First-principles data

## GeSb₂Se₂Te₂ in R3m, Zn_Sb defect (site 2 of 2), substituted fraction x = 1/8
SevenNet-0 (machine-learned potential) results
remark: doubtful: it includes the strain energy of another functional's geometry
substitution energy: -0.4 eV

## NbW₃S₈ (niobium tungsten sulfide) in Pmm2, Te_S defect (site 3 of 4), substituted fraction x = 1/16
DFT (LDA) results
remark: doubtful: it includes the strain energy of another functional's geometry
substitution energy: 1.9 eV

## SrH₄O₃ in Pmc2₁, Ba_Sr defect, substituted fraction x = 1/4
r2SCAN+rVV10 results
remark: doubtful: it includes the strain energy of another functional's geometry
substitution energy: 0.4 eV

## Pb3S2Se in I4/mmm, Bi substituting for Se, 1 in 5
DFT-PBEsol results
remark: doubtful
substitution energy: 2.3 eV

## Ga₅AlSb₆ (gallium aluminum antimonide) in P3m1, Si_Ga defect (site 4 of 5), substituted fraction x = 1/15
SCAN results
remark: doubtful: it includes the strain energy of another functional's geometry
substitution energy: 1.3 eV

## In2TeSe, As substituting for Te in a sheet, 1 in 9
DFT-PBEsol results
remark: doubtful
substitution energy: 1.2 eV

## AlGaAsSb in Cm, Cd_Ga defect (next to 2 As and 2 Sb), substituted fraction x = 1/8
PET-OMAD-S (machine-learned potential) results
substitution energy: 0.6 eV

## Zn₂GaAl₃O₈ (zinc gallium aluminum oxide) in R-3m, N_O defect (next to 2 Al, 1 Ga and 1 Zn), substituted fraction x = 1/16
SevenNet-0 (machine-learned potential) results
substitution energy: 5.0 eV

## indium monophosphide, Ga_In defect, substituted fraction x = 1/16
DFT (LDA) results
remark: doubtful
substitution energy: -0.3 eV

## GaIn₃Te₂Se₂ in P3m1, Pb_In defect (next to 1 In and 3 Te), substituted fraction x = 1/12
r2SCAN+D3(BJ) results
substitution energy: 1.3 eV

## MnHg2S3 in I-4m2, Tl substituting for Hg, 1 in 8
AM05 results
remark: doubtful: it includes the strain energy of another functional's geometry
substitution energy: 0.5 eV

## NiAs-type ScTe in P63/mmc, Y substituting for Sc, under +1% of biaxial strain in the (0001) plane, 1 in 18
DFT-r2SCAN results
remark: doubtful: it includes the strain energy of another functional's geometry
substitution energy: -0.2 eV

## 3C-SiC in F-43m, N substituting for C, 1 in 16
PET-OMat-S (machine-learned potential) results
substitution energy: -1.3 eV

## intermetallic Ca₃Rh₄Sn₁₃ in Pm-3n, Al_Sn defect (12-fold site), substituted fraction x = 1/26
DFT (LDA) results
substitution energy: 0.4 eV

## ordered Cd₀.₅Hg₀.₅Se in P3m1, Ga_Cd defect, substituted fraction x = 1/9
DFT-PBEsol results
substitution energy: 0.4 eV

## K₂GeAs₂ in C2/c, Se_As defect, substituted fraction x = 1/12
PET-OMat-S (machine-learned potential) results
substitution energy: -0.8 eV

## hafnium silicon telluride in P4/nmm, Br_Te defect, substituted fraction x = 1/8
PBE+D3(BJ) results
substitution energy: -0.5 eV

## CuAlSi2O6 in C2/c, Ge substituting for Al, 1 in 4
AM05 results
remark: doubtful: it includes the strain energy of another functional's geometry
substitution energy: 5.4 eV

## Ta2AsP in Imm2, Se substituting for P, 1 in 9
DFT-r2SCAN results
remark: doubtful: it includes the strain energy of another functional's geometry
substitution energy: 1.0 eV

## HfCoNiSi2 in C2/m, Ge substituting for Si (next to 3 Co, 1 Ni and 1 Si), 1 in 12
r2SCAN+SOC results
remark: doubtful: it includes the strain energy of another functional's geometry
substitution energy: 0.9 eV

## Ge5Si in P3m1, P substituting for Si, 1 in 4
DFT-PBEsol results
substitution energy: 0.3 eV

## GaAlS₂Te in Imm2, Bi_Te defect (next to 2 Ga), substituted fraction x = 1/6
MACE-MPA-0 (machine-learned potential) results
substitution energy: 1.0 eV

## TiPbS2Se2 in P3m1, Sb substituting for Pb, 1 in 4
DFT (LDA) results
remark: doubtful: it includes the strain energy of another functional's geometry
substitution energy: -0.6 eV

## lanthanum yttriate in R32, Sr_Y defect, substituted fraction x = 1/6
PET-OMat-S (machine-learned potential) results
substitution energy: 3.6 eV

## ordered Sn₀.₂₅Si₀.₇₅O₂ in Immm, In_Sn defect, substituted fraction x = 1/4
DFT-PBEsol results
substitution energy: 2.4 eV

## CaGeSi in Cm, As_Si defect, substituted fraction x = 1/12
DFT-PBE results
substitution energy: -0.2 eV

## SnGe2C3 in Cc, B substituting for C (site 2 of 3), 1 in 18
DFT-PBEsol results
substitution energy: 0.7 eV

## Mo₂W₂S₅Se₃ in P3m1, Cl_S defect (site 4 of 5), substituted fraction x = 1/15
DFT (LDA) results
remark: doubtful: it includes the strain energy of another functional's geometry
substitution energy: 1.4 eV

## M'-YTaO4 in P2/c, Hf substituting for Ta, 1 in 4
DFT-PBEsol results
remark: doubtful
substitution energy: 0.9 eV

## W₂Ta₄CN₅ in Pm, O_N defect (site 5 of 5), substituted fraction x = 1/10
DFT-r2SCAN results
substitution energy: -0.7 eV

## WSeTe in P-6m2, Sc substituting for W (next to 6 Se), 1 in 8
SevenNet-0 (machine-learned potential) results
remark: doubtful: it includes the strain energy of another functional's geometry
substitution energy: -1.8 eV

## CuRh₂Se₄ (copper rhodium selenide) in I4₁/amd, I_Se defect, substituted fraction x = 1/16
DFT-PBEsol results
substitution energy: 0.3 eV